Crystal; Symmetry; Case; Method; Result
antiperovskite Ca₃PbO; Pm-3m; -; DFT-PBEsol; bulk modulus 57 GPa
Ru₂PtAg; P3m1; at p = 8 GPa; AM05; density of states within about 0.4 eV of the Fermi level 0.680 states/eV per atom
LaOI; P4/nmm; -; DFT-PBEsol; static dielectric constant 12.3
MoB-type WB; -; -; DFT (LDA); density of states within about 0.2 eV of the Fermi level 0.303 states/eV per atom